Computed values

## LiTiSe2 (space group R-3m)
r2SCAN results
average volume per atom: 18.9 Å³/atom

## ScInPbCl6 (space group P312), +0.5% uniaxial strain parallel to [0001]
Hartree-Fock results
computed energy gap: 10.14 eV

## PtAu2AgIn2 (space group R3m), external pressure of 1.5 GPa
r2SCAN results
ΔV/V: -1.492 %

## TaCuAgAl (space group F-43m)
MACE-MPA-0 (machine-learned potential) results
formation energy: 0.16 eV atom⁻¹

## Mg6SnAl (space group P4/mmm)
PBEsol results
average volume per atom: 21.3 Å³/atom

## Hf2Ga2C (space group R-3m)
PET-MAD-S 1.6 (machine-learned potential) results
remark: without LO-TO splitting
top zone-centre optical mode: 602 cm^-1

## Ba3SrNb2O9 (space group P63/mmc), (0001) biaxial strain, ε = +1%
PBE0@PBE results
computed energy gap: 5.98 eV

## BaTaO3 (space group P63/mmc)
r2SCAN results
average volume per atom: 14.2 Å³/atom